First-principles data

HfNb8 [No. 12]
functional: DFT (r2SCAN)
plasma frequency: 5.55 eV
square root of the mean-square Fermi velocity: 4.01 ×10⁵ m/s
resistivity–mean free path product (ρλ): 6.87 ×10⁻¹⁶ Ω m²
plasma frequency along the direction where it is lowest: 4.74 eV
maximum Drude plasma frequency: 6.70 eV
ρ × λ (best axis): 4.65 ×10⁻¹⁶ Ω m²

Sr2ScPt3As4 [P-4m2]
functional: DFT (r2SCAN)
plasma frequency: 2.99 eV
square root of the mean-square Fermi velocity: 5.16 ×10⁵ m/s
resistivity–mean free path product (ρλ): 32.4 ×10⁻¹⁶ Ω m²
plasma frequency along the direction where it is lowest: 1.10 eV
maximum Drude plasma frequency: 3.58 eV
ρ × λ (best axis): 23.3 ×10⁻¹⁶ Ω m²

CoNi2Cu [No. 166]
functional: DFT (r2SCAN)
plasma frequency: 7.07 eV
square root of the mean-square Fermi velocity: 5.01 ×10⁵ m/s
resistivity–mean free path product (ρλ): 5.96 ×10⁻¹⁶ Ω m²
plasma frequency along the direction where it is lowest: 6.20 eV
maximum Drude plasma frequency: 7.46 eV
ρ × λ (best axis): 4.98 ×10⁻¹⁶ Ω m²

FeCo2Ir [P4/mmm]
functional: DFT (r2SCAN)
plasma frequency: 6.29 eV
square root of the mean-square Fermi velocity: 5.34 ×10⁵ m/s
resistivity–mean free path product (ρλ): 7.72 ×10⁻¹⁶ Ω m²
plasma frequency along the direction where it is lowest: 5.96 eV
maximum Drude plasma frequency: 6.45 eV
ρ × λ (best axis): 7.71 ×10⁻¹⁶ Ω m²

Ca2MgAuN [No. 123]
functional: DFT (r2SCAN)
plasma frequency: 4.01 eV
square root of the mean-square Fermi velocity: 5.16 ×10⁵ m/s
resistivity–mean free path product (ρλ): 17.5 ×10⁻¹⁶ Ω m²
plasma frequency along the direction where it is lowest: 3.44 eV
maximum Drude plasma frequency: 4.27 eV
ρ × λ (best axis): 15.6 ×10⁻¹⁶ Ω m²

Sr3Rh2Bi4 [No. 12]
functional: r²SCAN+rVV10
plasma frequency: 2.32 eV
square root of the mean-square Fermi velocity: 3.71 ×10⁵ m/s
resistivity–mean free path product (ρλ): 36.6 ×10⁻¹⁶ Ω m²
plasma frequency along the direction where it is lowest: 1.14 eV
maximum Drude plasma frequency: 3.21 eV
ρ × λ (best axis): 19.4 ×10⁻¹⁶ Ω m²

Hf2Ru3Sn [No. 123]
functional: DFT (r2SCAN)
plasma frequency: 2.01 eV
square root of the mean-square Fermi velocity: 3.20 ×10⁵ m/s
resistivity–mean free path product (ρλ): 50.0 ×10⁻¹⁶ Ω m²
plasma frequency along the direction where it is lowest: 0.66 eV
maximum Drude plasma frequency: 2.42 eV
ρ × λ (best axis): 36.0 ×10⁻¹⁶ Ω m²

La3Se4 [I-43d]
functional: r²SCAN+rVV10
plasma frequency: 2.06 eV
square root of the mean-square Fermi velocity: 2.04 ×10⁵ m/s
resistivity–mean free path product (ρλ): 25.4 ×10⁻¹⁶ Ω m²

TaFe3 [R3m]
functional: DFT (r2SCAN)
plasma frequency: 2.94 eV
square root of the mean-square Fermi velocity: 2.48 ×10⁵ m/s
resistivity–mean free path product (ρλ): 15.7 ×10⁻¹⁶ Ω m²
plasma frequency along the direction where it is lowest: 2.65 eV
maximum Drude plasma frequency: 3.07 eV
ρ × λ (best axis): 14.5 ×10⁻¹⁶ Ω m²

Ti4V3Cr5 [No. 38]
functional: DFT (r2SCAN)
plasma frequency: 2.98 eV
square root of the mean-square Fermi velocity: 2.12 ×10⁵ m/s
resistivity–mean free path product (ρλ): 13.5 ×10⁻¹⁶ Ω m²
plasma frequency along the direction where it is lowest: 1.31 eV
maximum Drude plasma frequency: 3.57 eV
ρ × λ (best axis): 9.82 ×10⁻¹⁶ Ω m²

C9H13EuN4O9 [No. 2]
functional: r²SCAN+rVV10
plasma frequency: 0.30 eV
square root of the mean-square Fermi velocity: 0.46 ×10⁵ m/s
resistivity–mean free path product (ρλ): 369 ×10⁻¹⁶ Ω m²
plasma frequency along the direction where it is lowest: 0.06 eV
maximum Drude plasma frequency: 0.52 eV
ρ × λ (best axis): 149 ×10⁻¹⁶ Ω m²

Pt7Sn [No. 225]
functional: DFT (r2SCAN)
plasma frequency: 4.26 eV
square root of the mean-square Fermi velocity: 3.12 ×10⁵ m/s
resistivity–mean free path product (ρλ): 9.09 ×10⁻¹⁶ Ω m²

Sc3Mn2PdGe3 [No. 38]
functional: DFT (r2SCAN)
plasma frequency: 1.39 eV
square root of the mean-square Fermi velocity: 1.91 ×10⁵ m/s
resistivity–mean free path product (ρλ): 51.3 ×10⁻¹⁶ Ω m²
plasma frequency along the direction where it is lowest: 0.74 eV
maximum Drude plasma frequency: 2.13 eV
ρ × λ (best axis): 22.3 ×10⁻¹⁶ Ω m²

YScRh2 [No. 123]
functional: DFT (r2SCAN)
plasma frequency: 4.70 eV
square root of the mean-square Fermi velocity: 6.66 ×10⁵ m/s
resistivity–mean free path product (ρλ): 15.4 ×10⁻¹⁶ Ω m²
plasma frequency along the direction where it is lowest: 4.61 eV
maximum Drude plasma frequency: 4.75 eV
ρ × λ (best axis): 15.4 ×10⁻¹⁶ Ω m²

Ti2AuIn [Pmmn]
functional: DFT (r2SCAN)
plasma frequency: 3.05 eV
square root of the mean-square Fermi velocity: 3.75 ×10⁵ m/s
resistivity–mean free path product (ρλ): 21.2 ×10⁻¹⁶ Ω m²
plasma frequency along the direction where it is lowest: 2.04 eV
maximum Drude plasma frequency: 3.51 eV
ρ × λ (best axis): 16.6 ×10⁻¹⁶ Ω m²

HfTi3Ni2 [No. 63]
functional: DFT (r2SCAN)
plasma frequency: 2.42 eV
square root of the mean-square Fermi velocity: 2.02 ×10⁵ m/s
resistivity–mean free path product (ρλ): 19.0 ×10⁻¹⁶ Ω m²
plasma frequency along the direction where it is lowest: 2.18 eV
maximum Drude plasma frequency: 2.56 eV
ρ × λ (best axis): 17.1 ×10⁻¹⁶ Ω m²